Calculated properties

Mg5NiPt4 [P4/mmm]; r2SCAN; bare plasma frequency ω_pl 6.64 eV; root-mean-square Fermi velocity 11.0 ×10⁵ m/s; ρ·λ 12.9 ×10⁻¹⁶ Ω m²; minimum plasma energy ħω_p 6.36 eV; Drude plasma energy (maximum over directions) 7.16 eV; product of resistivity and electron mean free path along the most favourable axis 10.9 ×10⁻¹⁶ Ω m²